First-principles data

DFT-r2SCAN run on TiSn2S3Se3 (space group No. 156), neutral vacancy on the Se sublattice (site 3 of 3), 36-atom supercell (remark: doubtful: the cells may differ in a second way, such as a distortion that only some of them made, so their differences needn't come from the stated change) finished: calculated largest gap near EF = 0.390 eV, calculated ε(lowest unoccupied) − ε(highest occupied) = 0.390 eV
PBE+D3(BJ) run on SnCuO2 (space group No. 99) finished: unit-cell parameter a = 3.864 Å, c = 4.014 Å, calculated density = 5.935 g cm⁻³, mean distance to the closest neighbouring atom = 2.037 Å, average spacing between neighboring layers = 4.014 Å
DFT-PBEsol run on ordered Sc0.8In0.2N (space group No. 12) finished: formation energy per atom = -1.62 eV atom⁻¹
DFT-PBEsol run on TiPtSi2 (space group No. 31) finished: DOS near EF (about ±0.2 eV) = 0.435 states/eV per atom
DFT-r2SCAN run on B2 ruthenium monosilicide, Ge replacing Si, 1 out of 16 finished: unit-cell parameter a = 2.923 Å, doped-site bond distance d_avg, averaged over the 8 nearest neighbours = 2.560 Å, relative change in volume per atom = 0.675 %
SevenNet-0 (machine-learned potential) run on ordered Pt2Ge0.5Si0.5 (space group No. 12), neutral vacancy on the Ge sublattice, 24-atom supercell, referenced to the pure elements (remark: doubtful) finished: formation enthalpy = 2.22 eV
MACE-MPA-0 (machine-learned potential) run on TaMoC2 (space group No. 187) finished: formation energy per atom = -0.20 eV atom⁻¹
LAK run on WMo2CrN4 (space group No. 164), In replacing Cr, 1 out of 4 (remark: doubtful: it includes the strain energy of another functional's geometry) finished: ΔE_sub = 2.69 eV
DFT-PBE run on ordered AlAs0.5Sb0.5 (space group No. 115), (100) facet, film thickness 10.6 Å finished: mean distance to the closest neighbouring atom = 2.552 Å, film thickness (nucleus to nucleus) = 9.231 Å, shortest interatomic distance d_min = 2.444 Å
DFT-PBE run on fluorite-type AuGa2, (111) facet, film thickness 14.1 Å finished: calculated band-gap energy = 0.00 eV; vs observed: bulk AuGa2 (CaF2 type, Fm-3m): band gap = 0 eV (a metal, no gap)
r2SCAN+rVV10 run on ordered Sn0.2Si0.3Ge0.5 (space group No. 5) (remark: doubtful: it includes the strain energy of another functional's geometry) finished: formation energy per atom = 0.04 eV atom⁻¹
WC+SOC run on Nb2AsP (space group Imm2), (010) surface, 5.1 Å film finished: DOS near EF (about ±0.2 eV) = 0.904 states/eV per atom
PET-OMAD-S (machine-learned potential) run on CuAl3 (space group No. 12) finished: formation energy per atom = -0.04 eV atom⁻¹
DFT-PBEsol run on alpha-cristobalite silica (space group No. 92), (001) facet, film thickness 8.8 Å finished: valence band maximum below the vacuum level = 8.07 eV; vs observed: SiO2 (amorphous): ionisation energy = 9.4 eV
DFT-PBE run on AgLiTcCl6 (space group No. 146), Zn replacing Li, 1 out of 4 (remark: doubtful: it includes the strain energy of another functional's geometry) finished: ΔE_sub = 1.25 eV
DFT-PBE run on wurtzite mercury selenide, (11-20) facet, film thickness 8.9 Å finished: surface energy σ = 0.09 J/m²
PBE+D3(BJ) run on Bi3SbSeTe5 (space group No. 1) finished: unit-cell parameter a = 4.316 Å, lattice constant b = 7.467 Å, c = 10.39 Å
DFT-PBEsol run on ordered CdS0.5Te0.5 (space group No. 156), Sb replacing S, 11.1% Sb-doped, at a (0001) biaxial strain of +3% (ordered structure's axes) finished: unit-cell parameter a = 4.477 Å, c = 7.032 Å, doped-site bond distance d_avg, averaged over the 4 nearest neighbours = 2.771 Å, relative change in volume per atom = 1.031 %
DFT-PBEsol run on LaY (space group No. 160), (11-20) facet, film thickness 7.4 Å finished: work function = 2.01 eV
DFT-PBE run on Cs2SnPbCl3Br3 (space group No. 6) finished: average distance between Pb and its 6 nearest neighbours = 2.963 Å, average distance between Sn and its 6 nearest neighbours = 2.922 Å
DFT-PBEsol run on ordered Hg0.5Zn0.5Se (space group No. 156), (11-20) facet, film thickness 6.2 Å finished: valence band maximum below the vacuum level = 5.72 eV
DFT-PBEsol run on antifluorite lithium oxide, (111) facet, film thickness 10.7 Å finished: CBM depth below vacuum = 1.00 eV
DFT-r2SCAN run on TiSiGe (space group Fdd2), (100) surface, 6.1 Å film (remark: doubtful: it includes the strain energy of another functional's geometry) finished: surface energy σ = 1.88 J/m²
PBE+D3(BJ) run on Ta2WS6 (space group No. 8), two-dimensional crystal, thickness of 2 layers finished: mean distance to the closest neighbouring atom = 2.429 Å, z_max − z_min of the atomic positions = 9.083 Å, average spacing between neighboring layers = 5.953 Å